The scandium–fluorine complex (Sc_Si–F_i) in 4H-carborundum (4H polytype, charge -1, spin 1/2, on the quasi-cubic site of Si, about C1 symmetry, nucleus: Sc with 1 F at 2.11 Å and 4 C at 2.11 to 2.26 Å, part of the defect, 2.26 Å from the atom with the most spin) was studied in r2SCAN on HSE06 geometries (remark: transition-metal guests' couplings missed their lab check; this charge is never the stable one), where its isotropic ⁴⁵Sc hyperfine coupling constant A_iso equals 58.1 MHz and its axial ⁴⁵Sc HFC parameter b (A_∥ = A_iso + 2b) equals 28.1 MHz. Within PBEsol on HSE06 geometries, a scandium atom occupying a hafnium lattice site (Sc_Hf) in ordered Hf0.5Zr0.5O2 (space group Pc, No. 7) (polar orthorhombic phase, Hf and Zr in alternate (001) planes, charge 0, spin 1/2, about C1 symmetry, nucleus: Sc with 7 O at 2.11 to 2.32 Å, part of the defect, 2.16 Å from the atom with the most spin) (remark: transition-metal guests' couplings missed their lab check; a lower, rearranged state exists) is found to have an isotropic ⁴⁵Sc hyperfine coupling constant A_iso of -10.1 MHz and an axial ⁴⁵Sc HFC parameter b (A_∥ = A_iso + 2b) of -0.24 MHz.